First-principles data

Sb2Te2Se [R3m], gap: HSE06, wavelength: 589, thickness: 500 by r²SCAN+D4 with independent particles and HSE06's gap, at 589 nm → refractive index at 589 nm 6.14, birefringence at 589 nm 1.905
Al4InP5 [R3m], gap: HSE06, wavelength: 589, thickness: 500 by r²SCAN with independent particles and HSE06's gap, at 589 nm → refractive index at 589 nm 2.96, birefringence at 589 nm 0.035
Bi3Cs5B2S10 [P2/m], gap: HSE06, wavelength: 589, thickness: 500 by r²SCAN+rVV10 with independent particles and HSE06's gap, at 589 nm → refractive index at 589 nm 2.71, birefringence at 589 nm 0.422
HfTi2N3Br3 [Pmmn], gap: HSE06, wavelength: 589, thickness: 500 by r²SCAN+D3 with independent particles and HSE06's gap, at 589 nm → refractive index at 589 nm 2.80, birefringence at 589 nm 0.708